First-principles data

GGA-PBEsol predicts that Cu(100) with Ag in a quarter of its top layer (remark: the added element's arrangement is assumed) has a work function of 4.6 eV. rev-vdW-DF2 on r²SCAN+rVV10 geometries predicts that the reaction Si-O + NH3 → Si-NH2 + H-O of one molecule with one Si-O bond in a-Si$_2$N$_2$O (at a typical Si–O–Si linkage of 122°, breaking bond 1.61 Å, target Si bonded to 3 O and 1 N, leaving O to 2 Si) (remark: barely checked against measurements; a learned potential made the glass; probably about 0.2 eV too low, to judge by coupled cluster on molecules; the attacked bond doesn't fully break) has a transition-state energy (relative to the free gas and the empty glass) of 2.88 eV.